Calculated properties

Compound & Space group & Functional & Result \\
\hline
AlGa3 & No. 123 & GGA-PBEsol & volume per atom 17.4 Å3/atom \\
Co2GeSi & No. 123 & LDA & total magnetic moment per atom 0.24 μ_B/atom \\